First-principles data

## fergusonite yttrium tantalate [No. 15], Na-for-Y substitution, 1 in 4
DFT-PBEsol results
total spin moment per cell: 1.986 μB
maximum local spin moment: 0.425 μB

## Ba4CaZn (101) [No. 123], 8.0 Å film
DFT (LDA) results
remark: doubtful: it includes the strain energy of another functional's geometry
specific surface energy: 0.49 J m⁻²

## Ag4Al5 [No. 2], Li-for-Ag substitution (site 1 of 2), 1 in 16
DFT-HSE06 results
remark: doubtful: it includes the strain energy of another functional's geometry
ΔE_sub: -0.39 eV

## CdSnHg2Se4 [No. 31]
DFT-HSE06 results
computed energy gap: 1.36 eV

## LiO (lithium peroxide) [No. 136], K-for-Li substitution, 1 in 16
LAK results
remark: doubtful: it includes the strain energy of another functional's geometry
ΔE_sub: 1.58 eV

## Hf2CuGe2 [C2/m]
DFT-PBEsol results
volume: 16.4 Å³/atom

## SrPd4In6 [I-42m]
PET-OMat-S (machine-learned potential) results
volume: 23.2 Å³/atom

## Ta4TiRu7 [No. 156]
DFT-PBEsol results
remark: doubtful: the cell and its end members may not have kept one structure
enthalpy of mixing ΔH_mix from the P-3m1 end members Ti5Ru7 and Ta5Ru7: 9.396 meV per atom

## Hf2VPt (110) [No. 123], 6.9 Å film
vdW-DF2 results
mean density of states in a window of roughly ±0.2 eV centred on E_F: 1.292 states/eV per atom
electron spin polarization in an energy window around E_F: -16.29 %
maximum local spin moment: 1.756 μB

## Li2CaAg2P2 (10-11) [No. 166], 7.3 Å film
PET-OMat-S (machine-learned potential) results
specific surface energy: 0.80 J m⁻²

## ReGa3 (100) [No. 136], 12.9 Å film
DFT-PBEsol results
mean density of states in a window of roughly ±0.2 eV centred on E_F: 0.512 states/eV per atom

## Mg2ScAs2 [No. 164]
DFT-r2SCAN results
computed energy gap: 0.00 eV